Task: estimate the r²SCAN result for an O atom (bonded to 2 In and 1 Ga; 3.07 Å from the defect) at an O vacancy holding two H (charge 0; as two H on metals; the missing O was bonded to 2 In and 1 Ga; nearest metals Ga at 1.8 Å, In at 2.3 Å, Zn at 2.8 Å, In at 2.9 Å and Zn at 3.5 Å) in InGaZnO4 quenched into the amorphous state at 270 K ps⁻¹ (remark: not checked against measurements; a learned potential made the glass; includes a lasting rearrangement of the glass; with the core hole its sign may differ).
Answer: initial-state chemical shift of the O 1s binding energy from its mean in the defect-free film 0.06 eV and change in the atom's initial-state O 1s binding energy on introducing the defect -0.04 eV